Q: What does DFT (r2SCAN) give for the (311) surface of K2HfO3 in Cmcm?
A: The surface energy is 0.62 J/m².

Q: What does DFT (r2SCAN) give for a (221) slab of F2V in No. 60?
A: The surface energy is 0.87 J/m².